Computed values

Within r2SCAN, H in an interstitial position (H_i) in T2-MgAl2C2 (space group P-3m1) is found to have a binding energy for single-H insertion of -2.10 eV, an effective volume of one added hydrogen atom of 4.2 Å^3 and a change in total magnetic moment of the cell on adding one H atom of 0.00 μB.
Within r2SCAN, H in an interstitial position (H_i) in B2 NiGa (remark: in a cell of 8 atoms) is found to have a binding energy for single-H insertion of -1.10 eV and an effective volume of one added hydrogen atom of 4.1 Å^3.
H in an interstitial position (H_i) in SrSn2As2 (space group R-3m) was studied in r2SCAN, where its binding energy for single-H insertion equals -0.87 eV, its effective volume of one added hydrogen atom equals -0.2 Å^3 and its change in total magnetic moment of the cell on adding one H atom equals 0.00 μB.
Within r2SCAN, H in an interstitial position (H_i) in Fe5Co2Pd5 (space group P4/mmm) is found to have a binding energy for single-H insertion of -0.21 eV, an effective volume of one added hydrogen atom of 2.8 Å^3, a change in total magnetic moment of the cell on adding one H atom of -0.19 μB and a total moment difference M_tot(host) − M_tot(host + one H atom) of 0.19 μB.
H in an interstitial position (H_i) in YPdGa (space group Pnma) was studied in r2SCAN, where its binding energy for single-H insertion equals 0.18 eV, its effective volume of one added hydrogen atom equals 2.3 Å^3 and its change in total magnetic moment of the cell on adding one H atom equals 0.00 μB.
Interstitial H in LuMg2 (space group Cmcm) was studied in r2SCAN, where its binding energy for single-H insertion equals 1.16 eV, its effective volume of one added hydrogen atom equals 1.3 Å^3 and its change in total magnetic moment of the cell on adding one H atom equals -0.82 μB.
H in an interstitial position (H_i) in chalcopyrite BeSiN2 (space group I-42d) was studied in r2SCAN, where its binding energy for single-H insertion equals -3.49 eV, its effective volume of one added hydrogen atom equals 2.6 Å^3 and its change in total magnetic moment of the cell on adding one H atom equals 1 μB.
Within r2SCAN, H in an interstitial position (H_i) in Lu15In4HfN20 (space group R3m) is found to have a binding energy for single-H insertion of -0.86 eV.
Interstitial H in TiRe4Si5 (space group Cmmm) was studied in r2SCAN (remark: may include the filling of a band), where its binding energy for single-H insertion equals -1.59 eV.
Interstitial H in Mn3Fe2Ge2Si (space group Ibam) was studied in r2SCAN, where its binding energy for single-H insertion equals -0.20 eV, its effective volume of one added hydrogen atom equals 2.2 Å^3, its change in total magnetic moment of the cell on adding one H atom equals -0.49 μB and its total moment difference M_tot(host) − M_tot(host + one H atom) equals 0.49 μB.
Within r2SCAN+rVV10, H in an interstitial position (H_i) in Sn4SbTe3 (space group I4/mmm) is found to have a binding energy for single-H insertion of -0.60 eV, an effective volume of one added hydrogen atom of 11.1 Å^3 and a change in total magnetic moment of the cell on adding one H atom of 0.00 μB.
H in an interstitial position (H_i) in TaCoB (space group Pnma) was studied in r2SCAN, where its binding energy for single-H insertion equals -0.46 eV, its effective volume of one added hydrogen atom equals 1.9 Å^3 and its change in total magnetic moment of the cell on adding one H atom equals -4.91 μB.
Within r2SCAN, H in an interstitial position (H_i) in TiTaCN (space group P4/mmm) is found to have a binding energy for single-H insertion of -2.16 eV, an effective volume of one added hydrogen atom of 3.7 Å^3 and a change in total magnetic moment of the cell on adding one H atom of 0.00 μB.
Interstitial H in Zr7N8 (space group Fmm2) was studied in LDA, where its binding energy for single-H insertion equals 1.65 eV, its effective volume of one added hydrogen atom equals -0.7 Å^3 and its change in total magnetic moment of the cell on adding one H atom equals 0.00 μB.
H in an interstitial position (H_i) in FePd6Cu (space group Fm-3m) was studied in r2SCAN, where its binding energy for single-H insertion equals -0.02 eV, its effective volume of one added hydrogen atom equals 3.0 Å^3, its change in total magnetic moment of the cell on adding one H atom equals -0.36 μB and its total moment difference M_tot(host) − M_tot(host + one H atom) equals 0.36 μB.
H in an interstitial position (H_i) in CrTi3N4 (space group Pm-3m) was studied in r2SCAN, where its binding energy for single-H insertion equals -2.39 eV, its effective volume of one added hydrogen atom equals 4.3 Å^3 and its change in total magnetic moment of the cell on adding one H atom equals 0.95 μB.
Within r2SCAN, H in an interstitial position (H_i) in MgHf2TaN4 (space group P4/mmm) is found to have a binding energy for single-H insertion of -1.72 eV, an effective volume of one added hydrogen atom of 3.4 Å^3 and a change in total magnetic moment of the cell on adding one H atom of 0.00 μB.
Within r2SCAN, interstitial H in Ti7Ta5Pd16 (space group P4/mmm) is found to have a binding energy for single-H insertion of 0.47 eV, an effective volume of one added hydrogen atom of 2.5 Å^3 and a change in total magnetic moment of the cell on adding one H atom of 0.00 μB.
Within r2SCAN, H in an interstitial position (H_i) in MgFeRh2 (space group Fm-3m) is found to have a binding energy for single-H insertion of 0.12 eV, an effective volume of one added hydrogen atom of 3.8 Å^3, a change in total magnetic moment of the cell on adding one H atom of 0.17 μB and a total moment difference M_tot(host) − M_tot(host + one H atom) of -0.17 μB.
Within PBEsol, H in an interstitial position (H_i) in NiPt3Si4 (space group P21/m) is found to have a binding energy for single-H insertion of -1.05 eV, an effective volume of one added hydrogen atom of 3.9 Å^3 and a change in total magnetic moment of the cell on adding one H atom of 0.00 μB.
H in an interstitial position (H_i) in cubic NbC was studied in r2SCAN (remark: sensitive to the k-mesh), where its binding energy for single-H insertion equals -1.69 eV.
Within r2SCAN, H in an interstitial position (H_i) in Heusler Ru2TiSi (remark: may include the filling of a band) is found to have a binding energy for single-H insertion of -1.88 eV.
H in an interstitial position (H_i) in Mn2Rh3Sb (space group P-3m1) was studied in r2SCAN, where its binding energy for single-H insertion equals -0.48 eV, its effective volume of one added hydrogen atom equals 1.8 Å^3, its change in total magnetic moment of the cell on adding one H atom equals -4.27 μB and its total moment difference M_tot(host) − M_tot(host + one H atom) equals 4.27 μB.
Within r2SCAN, H in an interstitial position (H_i) in NiCo3As4Te4 (space group R3) (remark: in a cell of 12 atoms) is found to have a binding energy for single-H insertion of -0.57 eV and an effective volume of one added hydrogen atom of 9.1 Å^3.